{"compound": "orthorhombic MnRh4Ga3", "space_group": "#47", "method": "r²SCAN", "interband ε_2 at 0.5 eV": 33, "interband ε_2 at 0.75 eV": 30, "interband ε_2 at 1 eV": 29, "interband ε_2 at 1.25 eV": 24, "interband ε_2 at 1.5 eV": 21, "interband ε_2 at 2 eV": 17}
{"compound": "AlB2-type NbB2", "space_group": "P6/mmm", "method": "r²SCAN", "interband ε_2 at 3 eV": 6.5, "interband ε_2 at 5 eV": 11}
{"compound": "SrMg2In2", "space_group": "P4/nmm", "method": "r²SCAN", "interband ε_2 at 3 eV": 13, "interband ε_2 at 5 eV": 2.8}
{"compound": "rhombohedral Pd3ZnSb8", "space_group": "#148", "method": "r²SCAN", "interband ε_2 at 3 eV": 18, "interband ε_2 at 5 eV": 5.3}